compound & case & method & remark & result \\
\hline
fluorinated monoclinic HfO2(-111) with a surface F density of 18.3 × 10¹⁴ cm⁻² & F atom (in a molecule with no bond to the surface; bonded to Cl; F-Cl 1.60 Å) of intact adsorbed ClF3, adsorbed at a surface density of 0.76 × 10¹⁴ per cm² & HSE06 ΔSCF on r2SCAN+rVV10 geometries & its lab check passed, but had no case like this; the surface is metastable, as it has a lower form; partly dissociated, with a bond stretched by over 18%; a bond of the surface opens; less sure, as electrons probably drifted into a level that the hole pulls down & core-level F 1s binding energy (from the vacuum level of the adsorbate-free surface, calibrated to one measured line) 694.80 eV \\
uncovered (111) face of palladium & F atom (bonded to C; one of 6 alike) of intact adsorbed hexafluoroacetylacetone (enol), adsorbed at a surface density of 0.95 × 10¹⁴ per cm² & PBEsol ΔSCF on r2SCAN+rVV10 geometries & its lab check passed, but had no case like this & core-level F 1s binding energy (from the Fermi level, calibrated to one measured line) 686.95 eV \\
hydroxylated anatase TiO2 (001) facet with 4.7 singly coordinated OH groups per nm² & F atom (bonded to Mo, and to Ti of the surface; F-Mo 2.06 Å, F-surface Ti 2.03 Å) of intact adsorbed MoF6, adsorbed at a surface density of 0.78 × 10¹⁴ per cm² & PBEsol ΔSCF on r2SCAN+rVV10 geometries & its lab check passed, but had no case like this; the real surface's full reconstruction is left out; at best metastable, as a reacted form is lower & core-level F 1s binding energy (from the vacuum level of the adsorbate-free surface, calibrated to one measured line) 690.80 eV \\